compound; symmetry; system; method; remark; result
AlGaAs2(001) [zincblende (100)]/BaWO4(001) junction; -; -; r²SCAN+rVV10; -; "W_sep 0.777 J/m^2; shortest film–substrate distance 2.09 Å; interface dipole (ID) 1.50 eV"
Co(0001)–monolayer GaSe interface; -; -; r²SCAN+rVV10 with HSE06 band edges; this method failed a lab check: a barrier's change between two contacts, against spectra; "n-type SBH 0.713 eV; p-type SBH 2.28 eV"
NiAs(10-10)/YAlO3(100) junction; -; -; r²SCAN+rVV10; this method failed a lab check: work of separation; W_sep 0.691 J/m^2
R-3m LiPb(11-20) on I4/mmm Li2CN2(101); -; -; r²SCAN+rVV10 with HSE06 band edges; this method failed a lab check: a barrier's change between two metals on one substrate; "n-type SBH 2.19 eV; p-type SBH 2.73 eV"
Y3Ru on amorphous HfO2; -; -; r2SCAN meta-GGA; a learned potential made the glass; vacuum WF of the gate electrode with the dielectric removed 2.93 eV
CdBe2Te3 (cadmium beryllium telluride); Cc, No. 9; -; r2SCAN meta-GGA; -; "density 5.41 g cm⁻³; cohesive energy 3.05 eV per atom"
F-43m GaSb(110) on Fm-3m ZrO2(110); -; -; r²SCAN+rVV10; -; "W_sep 0.898 J/m^2; shortest film–substrate distance 1.84 Å; interface dipole (ID) 1.57 eV"
Ti2AlN(10-10)/cubic CdSe(110) junction; -; -; r²SCAN+rVV10; this method failed a lab check: work of separation; W_sep 0.972 J/m^2
PaN(110)/LaLuO3(001) junction; -; -; r²SCAN+rVV10; -; "shortest film–substrate distance 2.15 Å; interface dipole (ID) 1.01 eV"
D019 Ti3In; -; -; r2SCAN meta-GGA; -; "elastic shear modulus 49 GPa; Young's modulus of elasticity 130 GPa"
AlGaAs2(112) [zincblende (110)]/SnO2(100) heterojunction, lattice match 2; -; -; r²SCAN+rVV10 with HSE06 band edges; -; "VBO (AlGaAs2 relative to SnO2) 3.08 eV; CBO (AlGaAs2 relative to SnO2) 1.98 eV"
Sr5Ge3 on SiGe(110); -; -; r²SCAN with HSE06 band edges; -; "n-type SBH 0.645 eV; p-type SBH 0.389 eV"
ZnO(0001)B/Ca3SiO(110) junction, lattice match 2; -; -; r²SCAN+rVV10; -; "W_sep 2.28 J/m^2; shortest film–substrate distance 1.82 Å"
HfS2 on MoTe2; -; -; HSE06 with r²SCAN's spin-orbit shift; -; "computed band gap of MoTe2 1.37 eV; computed band gap of HfS2 2.01 eV"
Mn4CoNi3Ge4; Pm; -; r2SCAN meta-GGA; -; "density 7.76 g cm⁻³; formation energy with respect to competing phases 25 meV atom⁻¹; cohesive energy 4.21 eV per atom; electronic density of states at the Fermi level N(EF) 0.39 per eV per atom"
Ni3FeS4 (nickel iron sulfide); P-43m, No. 215; (221) face; r2SCAN meta-GGA; -; γ_surf 0.69 J/m^2